DFT results

r2SCAN run on orthorhombic Mg2LaCd3 (No. 38) (remark: doubtful: the cell and its end members may not have kept one structure) finished: ΔH_mix relative to MgLa2 (I4/mmm) and MgCd2 (I4/mmm) = -116.3 meV atom⁻¹